Computed values

Calculations on a silicon substitutional on hafnium neighboring a silicon substitutional on hafnium in HfZrO₄ (space group Pc) (an ordered alloy) with HSE06 (remark: some electrons of Si_Hf–Si_Hf(-2) may be the host's own; some electrons of Si_Hf(-2) may be the host's own) yield a complex binding energy (positive = bound) for Fermi energy at the conduction band edge of -0.15 eV.
Calculations on N on P's site next to Zn on Ga's site in zinc-blende GaP (space group F-43m) with HSE06 yield a complex binding energy (positive = bound) for N(P)⁰ + Zn(Ga)⁻¹ -> (N(P)–Zn(Ga))⁻¹ of 0.20 eV.
Calculations on a vacancy on the oxygen sublattice neighboring a vacancy on the gallium sublattice in InGaZnO₄ (space group P2/m) (an ordered alloy) with HSE06 (remark: v_Ga can rearrange into a lower defect) yield a complex binding energy (positive = bound) for Fermi energy at the conduction band edge of 2.19 eV.
Calculations on a nitrogen-on-boron antisite neighboring a nitrogen-on-boron antisite in h-BN with HSE06 (remark: the host may rearrange around N_B–N_B(-1); the host may rearrange around N_B(-1)) yield a complex binding energy (positive = bound) for Fermi energy at the conduction band edge of 0.29 eV.
Calculations on a lanthanum substitutional on aluminum neighboring a germanium substitutional on aluminum in alpha-Al₂O₃ with HSE06 yield a complex binding energy (positive = bound) for Ge(Al)⁺¹ + La(Al)⁺² -> (Ge(Al)–La(Al))⁺³ of -0.30 eV, a complex binding energy (positive = bound) for Ge(Al)⁺¹ + La(Al)⁺¹ -> (Ge(Al)–La(Al))⁺² of 0.01 eV, a complex binding energy (positive = bound) for Ge(Al)⁺¹ + La(Al)⁰ -> (Ge(Al)–La(Al))⁺¹ of 0.32 eV and a complex binding energy (positive = bound) for Ge(Al)⁻¹ + La(Al)⁰ -> (Ge(Al)–La(Al))⁻¹ of 0.27 eV.
With HSE06, we obtain for a vacancy on the oxygen sublattice neighboring a vacancy on the oxygen sublattice in baddeleyite (ZrO₂) a complex binding energy (positive = bound) for Fermi level at the host's own trapped hole's level of -0.67 eV, a complex binding energy (positive = bound) for Fermi energy at mid-gap of -0.67 eV, a complex binding energy (positive = bound) for Fermi energy at the conduction band edge of 0.22 eV and a complex binding energy (positive = bound) for neutral pair from neutral constituents of 0.04 eV.
With HSE06, we obtain for a hydrogen interstitial defect neighboring a carbon substitutional on nitrogen in sinoite (Si₂N₂O) a complex binding energy (positive = bound) for C(N)⁻¹ + Hᵢ⁺¹ -> (C(N)–Hᵢ)⁰ of 2.80 eV.
With r2SCAN, we obtain for a vacancy on the gallium sublattice neighboring a tin substitutional on gallium in beta-Ga₂O₃ (space group C2/m) (remark: Sn_Ga–v_Ga(+2) can rearrange into a lower defect; the host may rearrange around Sn_Ga–v_Ga(+2); Sn_Ga–v_Ga can rearrange into a lower defect; v_Ga(+1) can rearrange into a lower defect; the host may rearrange around v_Ga(+1); v_Ga can rearrange into a lower defect) a complex binding energy (positive = bound) for Sn(Ga)⁺¹ + V(Ga)⁺¹ -> (Sn(Ga)–V(Ga))⁺² of 0.37 eV.
With r2SCAN, we obtain for S on N's site next to interstitial N in wurtzite AlN (space group P63mc) (remark: the host may rearrange around S_N–N_i(-2)) a complex binding energy (positive = bound) for S(N)⁺¹ + Nᵢ⁻³ -> (S(N)–Nᵢ)⁻² of 1.80 eV.
Calculations on a hydrogen interstitial defect neighboring a beryllium substitutional on indium in zinc-blende InP with r2SCAN yield a complex binding energy (positive = bound) for Be(In)⁻¹ + Hᵢ⁺¹ -> (Be(In)–Hᵢ)⁰ of 0.85 eV.
Calculations on C on As's site next to interstitial Li in zinc-blende GaAs (space group F-43m) with r2SCAN yield a complex binding energy (positive = bound) for C(As)⁻¹ + Liᵢ⁺¹ -> (C(As)–Liᵢ)⁰ of 0.24 eV.
With r2SCAN, we obtain for As on B's site next to C on As's site in cubic BAs (space group F-43m) (remark: As_B–C_As(+1) can rearrange into a lower defect; As_B–C_As can rearrange into a lower defect) a complex binding energy (positive = bound) for As(B)⁺² + C(As)⁻¹ -> (As(B)–C(As))⁺¹ of 1.87 eV.
With r2SCAN, we obtain for a hydrogen interstitial defect neighboring a fluorine substitutional on oxygen in cubic Y₂O₃ a complex binding energy (positive = bound) for F(O)⁺¹ + Hᵢ⁺¹ -> (F(O)–Hᵢ)⁺² of -0.26 eV, a complex binding energy (positive = bound) for F(O)⁺¹ + Hᵢ⁻¹ -> (F(O)–Hᵢ)⁰ of 0.41 eV, a complex binding energy (positive = bound) for F(O)⁰ + Hᵢ⁻¹ -> (F(O)–Hᵢ)⁻¹ of 0.17 eV and a complex binding energy (positive = bound) for F(O)⁻¹ + Hᵢ⁻¹ -> (F(O)–Hᵢ)⁻² of -0.29 eV.
Calculations on a native oxygen interstitial neighboring an arsenic substitutional on silicon in α-quartz SiO₂ with r2SCAN yield a complex binding energy (positive = bound) for As(Si)⁺¹ + Oᵢ⁰ -> (As(Si)–Oᵢ)⁺¹ of 0.12 eV, a complex binding energy (positive = bound) for As(Si)⁺¹ + Oᵢ⁻¹ -> (As(Si)–Oᵢ)⁰ of 1.97 eV and a complex binding energy (positive = bound) for As(Si)⁰ + Oᵢ⁻¹ -> (As(Si)–Oᵢ)⁻¹ of 3.30 eV.
Calculations on a titanium substitutional on hafnium neighboring a nitrogen substitutional on oxygen in m-HfO₂ with r2SCAN yield a complex binding energy (positive = bound) for N(O)⁺² + Ti(Hf)⁰ -> (N(O)–Ti(Hf))⁺² of 0.72 eV, a complex binding energy (positive = bound) for N(O)⁻¹ + Ti(Hf)⁰ -> (N(O)–Ti(Hf))⁻¹ of 0.18 eV, a complex binding energy (positive = bound) for N(O)⁻¹ + Ti(Hf)⁻¹ -> (N(O)–Ti(Hf))⁻² of -0.31 eV and a complex binding energy (positive = bound) for N(O)⁻¹ + Ti(Hf)⁻² -> (N(O)–Ti(Hf))⁻³ of -0.58 eV.
With HSE06, we obtain for Se on Si's site next to interstitial H in diamond cubic Si (space group Fd-3m) a complex binding energy (positive = bound) for Fermi energy at the valence band edge of 0.53 eV, a complex binding energy (positive = bound) for Fermi energy at mid-gap of 1.64 eV, a complex binding energy (positive = bound) for Fermi energy at the conduction band edge of 1.31 eV and a complex binding energy (positive = bound) for neutral pair from neutral constituents of 1.82 eV.
Calculations on a hydrogen interstitial defect neighboring a hydrogen interstitial defect in molybdenite (MoS₂) (space group P6₃/mmc) with HSE06 yield a complex binding energy (positive = bound) for Hᵢ⁰ + Hᵢ⁰ -> (Hᵢ–Hᵢ)⁰ of 2.18 eV.
With HSE06, we obtain for a tungsten substitutional on indium neighboring a magnesium substitutional on indium in c-In₂O₃ a complex binding energy (positive = bound) for Fermi energy at mid-gap of 1.27 eV, a complex binding energy (positive = bound) for Fermi energy at the conduction band edge of 1.27 eV and a complex binding energy (positive = bound) for neutral pair from neutral constituents of 3.11 eV.
Calculations on Mg on C's site next to P on C's site in C (space group Fd-3m) with HSE06 yield a complex binding energy (positive = bound) for Mg(C)⁰ + P(C)⁺¹ -> (Mg(C)–P(C))⁺¹ of 1.59 eV, a complex binding energy (positive = bound) for Mg(C)⁻¹ + P(C)⁺¹ -> (Mg(C)–P(C))⁰ of 1.50 eV and a complex binding energy (positive = bound) for Mg(C)⁻² + P(C)⁺¹ -> (Mg(C)–P(C))⁻¹ of 1.42 eV.
With HSE06, we obtain for a vacancy on the nitrogen sublattice neighboring an oxygen substitutional on nitrogen in β-Si₃N₄ (remark: the host may rearrange around O_N(0)) a complex binding energy (positive = bound) for O(N)⁰ + V(N)⁻¹ -> (O(N)–V(N))⁻¹ of 1.53 eV.
Calculations on a fluorine interstitial defect neighboring a fluorine interstitial defect in 4H-SiC with HSE06 yield a complex binding energy (positive = bound) for Fᵢ⁻¹ + Fᵢ⁺¹ -> (Fᵢ–Fᵢ)⁰ of 1.70 eV and a complex binding energy (positive = bound) for Fᵢ⁻¹ + Fᵢ⁻¹ -> (Fᵢ–Fᵢ)⁻² of -0.43 eV.
With HSE06, we obtain for Sc on Ce's site next to a vacancy of O in ceria (CeO2) (space group Fm-3m) (remark: the host may rearrange around Sc_Ce(+2)) a complex binding energy (positive = bound) for Fermi level at the host's own trapped hole's level of -0.10 eV.
With HSE06, we obtain for a nitrogen substitutional on oxygen neighboring a fluorine substitutional on oxygen in zircon (ZrSiO₄) (remark: the host may rearrange around F_O–N_O(-2); the host may rearrange around F_O(-1)) a complex binding energy (positive = bound) for Fermi level at the host's own trapped electron's level of -0.19 eV.
Calculations on a vacancy on the oxygen sublattice neighboring a boron substitutional on beryllium in wurtzite BeO (space group P6₃mc) with r2SCAN (remark: B_Be–v_O can rearrange into a lower defect) yield a complex binding energy (positive = bound) for B(Be)⁺¹ + V(O)⁺² -> (B(Be)–V(O))⁺³ of -1.20 eV, a complex binding energy (positive = bound) for B(Be)⁺¹ + V(O)⁰ -> (B(Be)–V(O))⁺¹ of 0.22 eV and a complex binding energy (positive = bound) for B(Be)⁻¹ + V(O)⁰ -> (B(Be)–V(O))⁻¹ of 1.65 eV.
Calculations on a germanium vacancy neighboring an indium substitutional in diamond-cubic Ge (space group Fd-3m) with r2SCAN yield a complex binding energy (positive = bound) for In(Ge)⁻¹ + V(Ge)⁰ -> (In(Ge)–V(Ge))⁻¹ of 1.34 eV, a complex binding energy (positive = bound) for In(Ge)⁻¹ + V(Ge)⁻¹ -> (In(Ge)–V(Ge))⁻² of 1.16 eV and a complex binding energy (positive = bound) for In(Ge)⁻¹ + V(Ge)⁻² -> (In(Ge)–V(Ge))⁻³ of 0.95 eV.
Calculations on a fluorine interstitial defect neighboring an arsenic substitutional on silicon in zinc-blende SiGe (an ordered alloy) with HSE06 (remark: F_i can rearrange into a lower defect) yield a complex binding energy (positive = bound) for Fermi energy at mid-gap of 0.35 eV, a complex binding energy (positive = bound) for Fermi energy at the conduction band edge of 0.35 eV and a complex binding energy (positive = bound) for neutral pair from neutral constituents of 1.45 eV.
With HSE06, we obtain for a sodium substitutional on tin neighboring a sodium substitutional on tin in alpha-SnO a complex binding energy (positive = bound) for Fermi energy at the valence band edge of -0.15 eV, a complex binding energy (positive = bound) for Fermi energy at mid-gap of -0.15 eV, a complex binding energy (positive = bound) for Fermi energy at the conduction band edge of -0.15 eV and a complex binding energy (positive = bound) for neutral pair from neutral constituents of -0.15 eV.
Calculations on a zirconium substitutional on lanthanum neighboring a germanium substitutional on lanthanum in A-La₂O₃ with HSE06 (remark: Ge_La–Zr_La(0) has rearranged away from the named sites; the host may rearrange around Ge_La–Zr_La(0); a level of Zr_La(0) may be missing) yield a complex binding energy (positive = bound) for neutral pair from neutral constituents of 2.56 eV.
With HSE06, we obtain for a vacancy on the tungsten sublattice neighboring a tantalum substitutional on tungsten in tungstenite (WS₂) (space group P6₃/mmc) (remark: Ta_W–v_W(-3) may not be converged; v_W(-3) may not be converged) a complex binding energy (positive = bound) for Fermi energy at the conduction band edge of -0.69 eV.
With PBE0, we obtain for a silicon substitutional on germanium neighboring a nitrogen substitutional on oxygen in alpha-quartz GeO₂ (space group P3₁21) a complex binding energy (positive = bound) for N(O)⁺¹ + Si(Ge)⁰ -> (N(O)–Si(Ge))⁺¹ of -0.13 eV, a complex binding energy (positive = bound) for N(O)⁰ + Si(Ge)⁰ -> (N(O)–Si(Ge))⁰ of -0.29 eV and a complex binding energy (positive = bound) for N(O)⁻¹ + Si(Ge)⁰ -> (N(O)–Si(Ge))⁻¹ of -0.41 eV.
Calculations on a beryllium interstitial defect neighboring a boron substitutional on gallium in wurtzite GaN (space group P6₃mc) with HSE06 yield a complex binding energy (positive = bound) for Fermi energy at the valence band edge of 0.96 eV, a complex binding energy (positive = bound) for Fermi energy at mid-gap of 1.00 eV, a complex binding energy (positive = bound) for Fermi energy at the conduction band edge of 1.65 eV and a complex binding energy (positive = bound) for neutral pair from neutral constituents of 1.65 eV.